Simulation summary

## Cu (Fm-3m), cleavage through a sheet of As on Cu sites in the (100) plane, 3.92 As per nm² or 1 per 4 primitive cells of the plane, neutral cell, cut between atomic planes 1.79 Å apart
RPBE on rescaled r²SCAN geometries results
remark: not checked against measurements
rigid ΔW$_{sep}$ per As atom (doped minus pure crystal): -0.89 eV
ideal cleavage strength (rigid separation, estimated at the opening where the r2SCAN stress peaks): 14.8 GPa
relative change in cohesive strength vs. the pure crystal (estimated at the r2SCAN peak-stress separation): -18.7 %